Simulation summary

Compound & System & Theory & Remark & Result \\
\hline
amorphous In-Ga-Zn oxide (In:Ga:Zn = 1:3:2) & O atom (neighbours Ga at 2.01 Å (which has 5 O), Zn at 2.04 Å (4 O), In at 2.20 Å (4 O), In at 2.20 Å (5 O); 3.93 Å from the defect) at an O vacancy holding one H (charge 0; as H on metal; the missing O was bonded to 1 In and 2 Ga; nearest metals Ga at 1.8 Å, Ga at 2.0 Å, In at 2.4 Å, Zn at 3.3 Å and In at 3.6 Å) & LAK on r2SCAN geometries & a learned potential made the glass; this form is never the stable one in HSE06 & net s spin on the atom (in its PAW sphere) 0.013 electrons; net p spin on the atom (in its PAW sphere) 0.103 electrons \\
amorphous indium gallium zinc oxide with an atomic ratio of In:Ga:Zn = 2:1:1 & In atom (neighbours O at 2.05, 2.09, 2.12, 2.19 and 2.34 Å; nearest metal Ga at 2.95 Å; 2.66 Å from the defect) at an O vacancy (charge +1; the missing O was bonded to 2 In, 1 Ga and 1 Zn; nearest metals Ga at 2.2 Å, Zn at 2.2 Å, In at 2.4 Å, In at 2.7 Å and In at 3.2 Å) & r²SCAN & a learned potential made the glass; this form is never the stable one in HSE06 & net s spin on the atom (in its PAW sphere) 0.010 electrons; net p spin on the atom (in its PAW sphere) 0.007 electrons; net d spin on the atom (in its PAW sphere) 0.006 electrons \\
amorphous Ga-Zn oxide (Ga:Zn = 5:1) & Ga atom (neighbours O at 1.85, 1.88 and 1.90 Å; nearest metal Ga at 3.07 Å; 5.88 Å from the defect) with the most spin in its sphere at an O vacancy (charge +1; the missing O was bonded to 4 Ga; nearest metals Ga at 1.8 Å, Ga at 2.0 Å, Ga at 2.2 Å, Ga at 2.4 Å and Ga at 3.0 Å) & r²SCAN & a learned potential made the glass; this form is never the stable one in HSE06 & net s spin on the atom (in its PAW sphere) 0.160 electrons; net p spin on the atom (in its PAW sphere) 0.117 electrons; net d spin on the atom (in its PAW sphere) 0.000 electrons \\
amorphous-phase Ga$_{2}$O$_{3}$ & Ga atom (neighbours O at 1.84, 1.86, 1.86, 1.94 and 2.10 Å; nearest metal Ga at 2.87 Å; 4.7 Å from the defect) at an O vacancy with one H 2.9 Å away (charge 0; as H on metal; the missing O was bonded to 3 Ga; the metals nearest to the vacant site are Ga at 1.4 Å, Ga at 1.8 Å, Ga at 2.6 Å, Ga at 3.4 Å and Ga at 3.5 Å) & r²SCAN & a learned potential made the glass; this form is never the stable one in HSE06 & net s spin on the atom (in its PAW sphere) 0.003 electrons; net p spin on the atom (in its PAW sphere) 0.004 electrons; net d spin on the atom (in its PAW sphere) 0.001 electrons \\
amorphous indium gallium zinc oxide with an atomic ratio of In:Ga:Zn = 2:3:1 & Ga atom (neighbours O at 1.80, 1.85 and 1.93 Å; nearest metal In at 2.99 Å; 1.68 Å from the defect) with the most spin in its sphere at an O vacancy with one H 2.3 Å away (charge 0; as H on metal; the missing O was bonded to 2 In and 1 Ga; the metals nearest to the vacant site are Ga at 1.7 Å, In at 1.8 Å, In at 2.5 Å, Ga at 2.9 Å and Zn at 3.1 Å) & HSE06 on r2SCAN geometries & a learned potential made the glass; this form is never the stable one in HSE06 & net s spin on the atom (in its PAW sphere) 0.046 electrons; net p spin on the atom (in its PAW sphere) 0.062 electrons; net d spin on the atom (in its PAW sphere) 0.010 electrons \\
amorphous indium gallium zinc oxide with an atomic ratio of In:Ga:Zn = 4:2:3 & O atom (neighbours In at 2.07 Å (which has 5 O), In at 2.11 Å (6 O), In at 2.11 Å (4 O); 3.25 Å from the defect) at an O vacancy holding one H (charge 0; as H on metal; the missing O was bonded to 3 In; nearest metals In at 2.0 Å, In at 2.0 Å, In at 2.3 Å, Zn at 2.8 Å and Zn at 3.0 Å) & r²SCAN & a learned potential made the glass; it may ionize in a larger cell; this form is never the stable one in HSE06 & net s spin on the atom (in its PAW sphere) 0.007 electrons; net p spin on the atom (in its PAW sphere) 0.040 electrons \\
amorphous In-Ga-Zn oxide (In:Ga:Zn = 1:2:1) & In atom (neighbours O at 2.08, 2.12, 2.22, 2.26 and 2.34 Å; nearest metal Ga at 2.98 Å; 3.16 Å from the defect) at an O vacancy holding one H (charge 0; as H on metal; the missing O was bonded to 2 In and 1 Ga; nearest metals Ga at 2.0 Å, In at 2.1 Å, In at 2.2 Å, In at 3.2 Å and Zn at 3.3 Å) & LAK on r2SCAN geometries & a learned potential made the glass; it may ionize in a larger cell; this form is never the stable one in HSE06 & net s spin on the atom (in its PAW sphere) 0.035 electrons; net p spin on the atom (in its PAW sphere) 0.016 electrons; net d spin on the atom (in its PAW sphere) 0.003 electrons \\
amorphous oxide of Ga and Zn in the atomic ratio 2:1 & Ga atom (neighbours O at 1.83, 1.85 and 1.93 Å; nearest metal Zn at 2.96 Å; 1.9 Å from the defect) with the most spin in its sphere at an O vacancy holding one H (charge 0; as H on metal; the missing O was bonded to 2 Ga and 1 Zn; nearest metals Ga at 1.7 Å, Ga at 1.9 Å, Zn at 2.0 Å, Zn at 3.1 Å and Ga at 3.3 Å) & r²SCAN & a learned potential made the glass; it may ionize in a larger cell; this form is never the stable one in HSE06 & net s spin on the atom (in its PAW sphere) 0.150 electrons; net p spin on the atom (in its PAW sphere) 0.125 electrons; net d spin on the atom (in its PAW sphere) 0.005 electrons \\
amorphous oxide of In and Ga in the atomic ratio 1:5 & H atom (neighbours In at 1.80 Å (which has 4 O), In at 2.33 Å (5 O); nearest O at 2.49 and 2.53 Å) at an O vacancy holding one H (charge 0; as H on metal; the missing O was bonded to 1 In and 2 Ga; nearest metals Ga at 1.7 Å, In at 1.9 Å, Ga at 2.3 Å, Ga at 3.3 Å and In at 3.4 Å) & HSE06 on r2SCAN geometries & a learned potential made the glass; this form is never the stable one in HSE06 & net s spin on the atom (in its PAW sphere) 0.068 electrons \\
amorphous Ga-Zn oxide (Ga:Zn = 1:1) & Ga atom (neighbours O at 1.83, 1.85, 1.86 and 1.88 Å; nearest metal Zn at 3.01 Å; 6.36 Å from the defect) at an O vacancy holding one H (charge 0; as H on metal; the missing O was bonded to 2 Ga and 2 Zn; nearest metals Zn at 1.8 Å, Ga at 2.1 Å, Zn at 2.6 Å, Ga at 2.8 Å and Zn at 3.1 Å) & HSE06 on r2SCAN geometries & a learned potential made the glass; it may ionize in a larger cell; this form is never the stable one in HSE06 & net s spin on the atom (in its PAW sphere) 0.004 electrons; net p spin on the atom (in its PAW sphere) -0.001 electrons; net d spin on the atom (in its PAW sphere) 0.000 electrons \\
amorphous indium gallium zinc oxide with an atomic ratio of In:Ga:Zn = 1:4:1 & O atom (neighbours Ga at 1.86 Å (which has 4 O), Ga at 1.89 Å (5 O), In at 2.08 Å (4 O); 3.21 Å from the defect) at an O vacancy holding one H (charge 0; as H on metal; the missing O was bonded to 1 In and 2 Ga; nearest metals Ga at 1.7 Å, Ga at 2.1 Å, In at 3.0 Å, Ga at 3.2 Å and Ga at 3.3 Å) & LAK on r2SCAN geometries & a learned potential made the glass; it may ionize in a larger cell; this form is never the stable one in HSE06 & net s spin on the atom (in its PAW sphere) 0.006 electrons; net p spin on the atom (in its PAW sphere) 0.047 electrons \\
a-InGaZnO$_{4}$ obtained at a quenching rate of 3 K ps⁻¹ & In atom (neighbours O at 2.06, 2.14, 2.17, 2.25, 2.27 and 2.37 Å; nearest metal Zn at 2.96 Å; 5.86 Å from the defect) at an O vacancy holding one H (charge 0; as H on metal; the missing O was bonded to 3 Ga; nearest metals Ga at 1.7 Å, Ga at 1.9 Å, Ga at 2.2 Å, Ga at 3.0 Å and Zn at 3.4 Å) & LAK on r2SCAN geometries & a learned potential made the glass; this form is never the stable one in HSE06 & net s spin on the atom (in its PAW sphere) 0.001 electrons; net p spin on the atom (in its PAW sphere) 0.002 electrons; net d spin on the atom (in its PAW sphere) 0.001 electrons \\
amorphous oxide of In and Zn in the atomic ratio 5:1 & In atom (neighbours O at 2.10, 2.16, 2.19 and 2.20 Å; nearest metal In at 3.16 Å; 1.99 Å from the defect) with the most spin in its sphere at an O vacancy with one H 2.6 Å away (charge 0; as H on metal; the missing O was bonded to 3 In; the metals nearest to the vacant site are In at 2.0 Å, In at 2.1 Å, In at 2.3 Å, Zn at 3.3 Å and Zn at 3.3 Å) & HSE06 on r2SCAN geometries & a learned potential made the glass; it may ionize in a larger cell; this form is never the stable one in HSE06 & net s spin on the atom (in its PAW sphere) 0.129 electrons; net p spin on the atom (in its PAW sphere) 0.069 electrons; net d spin on the atom (in its PAW sphere) 0.004 electrons \\
amorphous In-Ga oxide (In:Ga = 1:1) & In atom (neighbours O at 2.04, 2.05, 2.10 and 2.28 Å; nearest metal Ga at 3.07 Å; 2.33 Å from the defect) at an O vacancy with one H 3.4 Å away (charge 0; as H on metal; the missing O was bonded to 3 In and 1 Ga; the metals nearest to the vacant site are In at 1.6 Å, Ga at 2.2 Å, In at 2.3 Å, In at 3.3 Å and Ga at 3.6 Å) & HSE06 on r2SCAN geometries & a learned potential made the glass; this form is never the stable one in HSE06 & net s spin on the atom (in its PAW sphere) 0.029 electrons; net p spin on the atom (in its PAW sphere) 0.035 electrons; net d spin on the atom (in its PAW sphere) 0.014 electrons \\
amorphous In-Zn oxide (In:Zn = 2:1) & O atom (neighbours In at 2.09 Å (which has 4 O), In at 2.15 Å (5 O), In at 2.20 Å (4 O); 2.6 Å from the defect) at an O vacancy with one H 2.6 Å away (charge 0; as H on metal; the missing O was bonded to 3 In and 1 Zn; the metals nearest to the vacant site are In at 1.8 Å, Zn at 1.9 Å, In at 2.2 Å, In at 2.7 Å and In at 3.4 Å) & HSE06 on r2SCAN geometries & a learned potential made the glass; the structure isn't a minimum in HSE06; it may ionize in a larger cell; this form is never the stable one in HSE06 & net s spin on the atom (in its PAW sphere) 0.004 electrons; net p spin on the atom (in its PAW sphere) 0.052 electrons \\
amorphous indium gallium zinc oxide with an atomic ratio of In:Ga:Zn = 2:1:3 & In atom (neighbours O at 2.12, 2.17, 2.17, 2.23, 2.32 and 2.53 Å; nearest metal In at 3.26 Å; 5.07 Å from the defect) at an O vacancy holding one H (charge 0; as H on metal; the missing O was bonded to 1 In and 2 Zn; nearest metals Zn at 1.9 Å, In at 2.2 Å, Zn at 2.2 Å, In at 2.8 Å and Zn at 3.1 Å) & LAK on r2SCAN geometries & a learned potential made the glass; it may ionize in a larger cell; this form is never the stable one in HSE06 & net s spin on the atom (in its PAW sphere) 0.002 electrons; net p spin on the atom (in its PAW sphere) 0.000 electrons; net d spin on the atom (in its PAW sphere) 0.000 electrons \\
amorphous indium gallium zinc oxide with an atomic ratio of In:Ga:Zn = 1:3:6 & H atom (neighbours Zn at 1.62 Å (which has 3 O), Zn at 1.92 Å (4 O); nearest O at 2.50 and 2.64 Å) at an O vacancy with one H 2.4 Å away (charge 0; as H on metal; the missing O was bonded to 1 Ga and 2 Zn; the metals nearest to the vacant site are Zn at 1.6 Å, Ga at 1.8 Å, Ga at 2.7 Å, Zn at 2.9 Å and Zn at 3.4 Å) & r²SCAN & a learned potential made the glass; this form is never the stable one in HSE06 & net s spin on the atom (in its PAW sphere) 0.010 electrons \\
amorphous oxide of Ga and Zn in the atomic ratio 1:2 & Ga atom (neighbours O at 1.85, 1.92, 1.94, 2.05 and 2.08 Å; nearest metal Ga at 2.79 Å; 5.01 Å from the defect) at an O vacancy holding one H (charge 0; as H on metal; the missing O was bonded to 4 Zn; nearest metals Zn at 1.5 Å, Zn at 1.6 Å, Zn at 1.8 Å, Zn at 2.4 Å and Zn at 3.5 Å) & HSE06 on r2SCAN geometries & a learned potential made the glass; this form is never the stable one in HSE06 & net s spin on the atom (in its PAW sphere) 0.002 electrons; net p spin on the atom (in its PAW sphere) 0.002 electrons; net d spin on the atom (in its PAW sphere) 0.001 electrons \\
amorphous indium gallium zinc oxide with an atomic ratio of In:Ga:Zn = 5:1:6 & O atom (neighbours Zn at 2.15 Å (which has 4 O), In at 2.15 Å (6 O), In at 2.17 Å (5 O), In at 2.31 Å (3 O), Zn at 2.39 Å (5 O); 4.4 Å from the defect) at an O vacancy holding one H (charge 0; as H on metal; the missing O was bonded to 1 In, 1 Ga and 1 Zn; nearest metals Ga at 2.0 Å, In at 2.1 Å, Zn at 2.5 Å, Zn at 3.3 Å and Zn at 3.7 Å) & LAK on r2SCAN geometries & a learned potential made the glass; it may ionize in a larger cell; this form is never the stable one in HSE06 & net s spin on the atom (in its PAW sphere) 0.005 electrons; net p spin on the atom (in its PAW sphere) 0.060 electrons \\
amorphous oxide of In and Ga in the atomic ratio 1:2 & In atom (neighbours O at 2.03, 2.19, 2.32, 2.34 and 2.37 Å; nearest metal Ga at 3.19 Å; 1.83 Å from the defect) at an O vacancy (charge +1; the missing O was bonded to 1 In and 2 Ga; nearest metals Ga at 1.6 Å, In at 1.8 Å, Ga at 2.6 Å, Ga at 3.3 Å and In at 3.4 Å) & r²SCAN & a learned potential made the glass; this form is never the stable one in HSE06 & net s spin on the atom (in its PAW sphere) 0.039 electrons; net p spin on the atom (in its PAW sphere) 0.046 electrons; net d spin on the atom (in its PAW sphere) 0.011 electrons \\
amorphous oxide of Ga and Zn in the atomic ratio 1:5 & H atom (neighbours Zn at 1.64 Å (which has 2 O), Zn at 2.25 Å (4 O); nearest O at 2.83 and 2.85 Å) at an O vacancy holding one H (charge 0; as H on metal; the missing O was bonded to 4 Zn; nearest metals Zn at 1.9 Å, Zn at 2.0 Å, Zn at 2.1 Å, Zn at 2.4 Å and Zn at 3.6 Å) & r²SCAN & a learned potential made the glass; this form is never the stable one in HSE06 & net s spin on the atom (in its PAW sphere) 0.021 electrons \\
amorphous indium gallium zinc oxide with an atomic ratio of In:Ga:Zn = 5:1:3 & O atom (neighbours Ga at 1.86 Å (which has 4 O), Zn at 1.99 Å (3 O), Zn at 2.13 Å (4 O), In at 2.20 Å (5 O); 2.46 Å from the defect) at an O vacancy holding one H (charge 0; as H on metal; the missing O was bonded to 2 In and 2 Zn; nearest metals Zn at 2.0 Å, In at 2.1 Å, In at 2.1 Å, Zn at 3.2 Å and Zn at 3.5 Å) & LAK on r2SCAN geometries & a learned potential made the glass; it may ionize in a larger cell; this form is never the stable one in HSE06 & net s spin on the atom (in its PAW sphere) 0.005 electrons; net p spin on the atom (in its PAW sphere) 0.043 electrons \\
amorphous indium gallium zinc oxide with an atomic ratio of In:Ga:Zn = 4:1:1 & H atom (neighbours Zn at 1.67 Å (which has 3 O), In at 2.14 Å (5 O); nearest O at 2.39 and 2.71 Å) at an O vacancy with one H 2.0 Å away (charge 0; as H on metal; the missing O was bonded to 3 In and 1 Zn; the metals nearest to the vacant site are In at 1.9 Å, Ga at 1.9 Å, In at 2.5 Å, In at 3.0 Å and Zn at 3.0 Å) & HSE06 on r2SCAN geometries & a learned potential made the glass; the structure isn't a minimum in HSE06; it may ionize in a larger cell; this form is never the stable one in HSE06 & net s spin on the atom (in its PAW sphere) 0.022 electrons \\
amorphous In-Ga oxide (In:Ga = 3:1) & O atom (neighbours In at 2.15 Å (which has 5 O), In at 2.20 Å (4 O), In at 2.22 Å (6 O), In at 2.40 Å (6 O); 3.27 Å from the defect) at an O vacancy holding one H (charge 0; as H on metal; the missing O was bonded to 2 In and 1 Ga; nearest metals In at 2.0 Å, Ga at 2.2 Å, Ga at 2.9 Å, In at 3.3 Å and In at 3.6 Å) & HSE06 on r2SCAN geometries & a learned potential made the glass; it may ionize in a larger cell; this form is never the stable one in HSE06 & net s spin on the atom (in its PAW sphere) 0.012 electrons; net p spin on the atom (in its PAW sphere) 0.045 electrons \\
amorphous In-Ga-Zn oxide (In:Ga:Zn = 1:1:4) & O atom (neighbours Zn at 1.91 Å (which has 4 O), Zn at 1.96 Å (4 O), In at 2.03 Å (2 O); 3.4 Å from the defect) at an O vacancy holding one H (charge 0; as H on metal; the missing O was bonded to 1 In and 2 Zn; nearest metals Zn at 1.8 Å, Zn at 1.9 Å, In at 2.5 Å, Zn at 2.8 Å and In at 3.0 Å) & LAK on r2SCAN geometries & a learned potential made the glass; this form is never the stable one in HSE06 & net s spin on the atom (in its PAW sphere) 0.005 electrons; net p spin on the atom (in its PAW sphere) 0.101 electrons \\